Simulation summary

r²SCAN run on Ba-In-Ga-Al compound Ba₂In₃Ga₄Al (#115) finished: average Bader charge of Ba = 1.23 e, average Bader charge of In = -0.21 e, average Bader charge of Ga = -0.56 e, average Bader charge of Al = 0.42 e
r²SCAN run on Sr2Rh2Zn15 (R-3m) finished: average Bader charge of Sr = 1.33 e, average Bader charge of Rh = -0.66 e, average Bader charge of Zn = -0.09 e
r²SCAN run on Y2Co2SnGeC (Cm) finished: average Bader charge of Y = 1.71 e, average Bader charge of Co = -0.18 e, average Bader charge of Sn = -0.76 e, average Bader charge of Ge = -0.90 e, average Bader charge of C = -1.39 e
r²SCAN run on La₄GeSi (#15) finished: average Bader charge of La = 0.90 e, average Bader charge of Ge = -1.61 e, average Bader charge of Si = -1.97 e
r²SCAN+rVV10 run on C₁₃H₁₄N₂O₆S (#2) finished: average Bader charge of C = 0.20 e, average Bader charge of H = 0.32 e, average Bader charge of O = -1.34 e, average Bader charge of N = -1.21 e, average Bader charge of S = 3.37 e
r²SCAN run on Zr-Cr-Ni compound ZrCrNi₄ (#216) finished: average Bader charge of Zr = 1.59 e, average Bader charge of Cr = 0.58 e, average Bader charge of Ni = -0.54 e
r²SCAN run on Sr₆AgAu₂N (strontium silver gold nitride) (#14) finished: average Bader charge of Sr = 1.27 e, average Bader charge of Ag = -1.56 e, average Bader charge of Au = -1.98 e, average Bader charge of N = -2.07 e
r²SCAN run on Ti₂Mn₂RuIrSi₂ (#115) finished: average Bader charge of Ti = 1.39 e, average Bader charge of Mn = -0.03 e, average Bader charge of Ru = -1.21 e, average Bader charge of Ir = -1.77 e, average Bader charge of Si = 0.13 e
r²SCAN run on La-Co-Cu compound La₈CoCu₂ (#12) finished: average Bader charge of La = 0.57 e, average Bader charge of Co = -1.53 e, average Bader charge of Cu = -1.50 e
r²SCAN run on Zn-Ga-Sn compound Zn₄GaSn (#216) finished: average Bader charge of Zn = 0.00 e, average Bader charge of Ga = -0.03 e, average Bader charge of Sn = 0.04 e
r²SCAN run on Ba8Ni3Si43 (R32) finished: average Bader charge of Ba = 1.30 e, average Bader charge of Ni = -0.69 e, average Bader charge of Si = -0.19 e
r²SCAN run on Y-Ag-Al compound Y₅AgAl₂ (#140) finished: average Bader charge of Y = 1.30 e, average Bader charge of Ag = -2.44 e, average Bader charge of Al = -2.02 e
r²SCAN+rVV10 run on NaTlMgBr₆ (sodium thallium magnesium bromide) (#163) finished: average Bader charge of Na = 0.88 e, average Bader charge of Tl = 1.18 e, average Bader charge of Mg = 1.71 e, average Bader charge of Br = -0.63 e
r²SCAN+rVV10 run on Ba₂GeN (#62) finished: average Bader charge of Ba = 1.20 e, average Bader charge of Ge = -0.76 e, average Bader charge of N = -1.65 e
r²SCAN run on La-Co-Sn compound La₆CoSn₂ (#225) finished: average Bader charge of La = 0.90 e, average Bader charge of Co = -1.51 e, average Bader charge of Sn = -1.94 e
r²SCAN+rVV10 run on Tl₃MnAl₂Te₆ (thallium manganese aluminum telluride) (#12) finished: average Bader charge of Tl = 0.43 e, average Bader charge of Mn = 0.98 e, average Bader charge of Al = 1.90 e, average Bader charge of Te = -1.01 e